Calculated properties

The (001) facet of InSc2N3 [Immm, orthorhombic] (19.2 Å thick film) was studied in DFT-PBEsol, where its surface energy γ equals 2.77 J/m2.

A 2D slab of Sc3BiSe2Te2S2 was studied in MACE-MPA-0 (machine-learned potential), where its mixing enthalpy ΔH_mix with respect to BiSc3Se2Te4 and BiSc3Se2S4 in the same 2D structure equals 15.70 meV atom⁻¹.

Within DFT-PBEsol, the (110) facet of B1 ScN (9.5 Å thick film) is found to have an E_vac − E_CBM of 3.05 eV.

L21 AlCu2Zr was studied in SevenNet-l3i5 (machine-learned potential), where its volume equals 15.2 A^3/atom.

An antimony-on-silicon substitution in SiSn [R-3m, rhombohedral] (1 out of 14) was studied in DFT-PBEsol, where its lattice parameter a equals 4.242 Å, its lattice parameter c equals 21.07 Å, its average of the 4 shortest interatomic distances from the doping site equals 2.806 Å and its relative change in mean atomic volume equals 2.438 %.

SnZrSr2O6 [C2/m, monoclinic] was studied in DFT-PBE, where its E_f equals -2.71 eV/atom.

In experiments on the (110) surface of InP (F-43m), the surface energy is 0.86 J/m² ((110) face, fracture surface energy). Within DFT-PBEsol, the (110) surface of zinc-blende InP [F-43m] (18.7 Å film) is found to have a surface energy γ of 0.68 J/m2.

Within DFT-r2SCAN, a neutral vacancy on the chlorine sublattice in HfBaCCl [R3m, rhombohedral] (28-atom supercell, elemental reference states) (remark: doubtful: it includes the strain energy of another functional's geometry) is found to have a defect formation enthalpy ΔHf of 4.34 eV.

Within DFT-PBE, a carbon-on-nitrogen substitution (next to 4 Nb and 2 Ta) in NbTaN2 [Pmm2, orthorhombic] (dopant: C, 25%) is found to have a near-Fermi-level density of states (DOS, window half-width ≈ 0.4 eV) of 0.336 states/eV per atom.

The (001) facet of FeAs4 [C2/c, monoclinic] (20.7 Å thick film) was studied in SevenNet-0 (machine-learned potential), where its surface energy γ equals 0.71 J/m2.

Within DFT-PBEsol, a bismuth-on-tantalum substitution in Ru2WNb2Ta [P4mm, tetragonal] (1 out of 4) is found to have a substitution energy E_sub of 2.62 eV.

Al2CuTi [Pmn2_1, orthorhombic] was studied in DFT-PBE, where its near-Fermi-level density of states (DOS, window half-width ≈ 0.2 eV) equals 0.533 states/eV per atom.

The (11-20) facet of TaSiC2 [R3m, rhombohedral] (4.8 Å thick film) was studied in DFT-PBE, where its work function Φ equals 4.24 eV.

Within PET-OMat-S (machine-learned potential), the (11-20) surface of AuCd [R-3m] (9.0 Å film) is found to have a surface energy γ of 0.55 J/m2.

A neutral vacancy on the tin sublattice (site 1 of 3) in Sn3SiGe4 [P3m1, trigonal] (32-atom simulation cell) was studied in DFT-PBE, where its mean outward NN displacement Δr around the defect equals -0.552 Å and its largest host-atom relaxation distance equals 0.633 Å.

Within DFT-HSE06, the (10-10) facet of w-BN (4.4 Å thick film) is found to have an ionization potential of 6.54 eV.